Task: estimate the transition-state theory on rev-vdW-DF2//r2SCAN+rVV10 result for the reaction [C4H9S]* + Ru(C6H6)(chd) → [C4H9S]Ru(C6H6)* + chd (Ru(C6H6)(chd) = (benzene)(1,3-cyclohexadiene)ruthenium) at a full inhibitor layer of butanethiol (bound by BuSH → C4H9S* + ½ H2; 5.6 per nm²) on bare (100) face of TiN (cell footprint 1.78 nm², gas pressure set to 10 Pa) (remark: not checked against measurements; from a constrained structure, not a true saddle; its electronic state is in doubt; the reference layer relaxed to a lower form; with estimated vibrations).
Answer: Arrhenius activation energy of the reaction from the adsorbed state (250 °C) 5.91 eV, log10 of the rate constant of the reaction from the adsorbed state in s⁻¹ (250 °C) -43.9 and log10 of the reaction probability per collision (250 °C) -59.0

Q: What does DD-PBE0 on HSE06 geometries give for N$_\text{O}$ in HfO$_{4}$Si in I4$_{1}$/amd, tetragonal (charge 0, spin 1/2, about Cs symmetry, nucleus: Hf with 7 O at 2.11 to 2.31 Å and 1 N at 2.27 Å, 2.27 Å from the atom with the most spin)?
A: The net spin on the atom (in its Voronoi cell) is -0.010 electrons.

Q: What does CCSD(T)//ωB97X-D3(BJ) give for Br⁻ formation from gaseous POBr$_{3}$ by electron-induced ion-pair dissociation, leaving POBr$_{2}$⁺ (remark: not checked against measurements)?
A: The thermochemical threshold energy at 0 K is 8.11 eV.

Q: What does DLPNO-CCSD(T)/CBS//B3LYP-D4 plus ωB97M-V/SMD solvation give for the cleavage of the Si–O bond by aqueous HF$_{2}$⁻ in the Si(OSiH$_{3}$)F$_{2}$-OSiH$_{3}$ cluster model of SiO$_{2}$ (with 3 extra explicit water molecules and 1 M etchant, via an associative route) (remark: this method missed its lab check)?
A: The Gibbs energy of the product complex relative to the separated reactants (25 °C) is -6.0 kJ/mol.

Q: What does ωB97M-V//PBE0-D3(BJ) give for the gas-phase reaction Mo(N(CH3)2)4 → MoH(N(CH3)2)3 + CH3NCH2 (remark: not checked against measurements; a ground state's spin is unsure)?
A: The reaction enthalpy at 298 K is 176.1 kJ/mol.

Q: What does RPBE on rescaled r2SCAN geometries give for a freestanding (111) thin film (t = 0.46 nm) of Mo in Im-3m, cubic (5-layer slab)?
A: The density of states at the Fermi level is 0.781 states/(eV atom).

Q: What does transition-state theory on r2SCAN+rVV10 give for the reaction NH2* → NH* + H* (ligand's decomposition on a metal; following NH3 → NH2* + H) on Ru(0001) clean surface (cell cross-section 1.01 nm² parallel to the surface)?
A: The log10 of the rate constant of crossing the barrier in s⁻¹ (100 °C) is 5.6, the log10 of the rate constant of crossing the barrier in s⁻¹ (200 °C) is 7.2, the log10 of the rate constant of crossing the barrier in s⁻¹ (300 °C) is 8.2 and the log10 of the rate constant of crossing the barrier in s⁻¹ (400 °C) is 8.9.

Task: estimate the HSE06 + Boltzmann transport with a constant mean free path result for AlLu$_{3}$Ni$_{8}$ in P6$_{3}$/mmc, hexagonal (relaxed using the r2SCAN functional) (remark: the same calculation in r2SCAN missed its lab check).
Answer: apparent carrier density from the size of the mean Hall coefficient at 295 K 2.45 ×10²² cm⁻³ and Hall mobility at 295 K per nm of mean free path 1.37 cm²/(V s)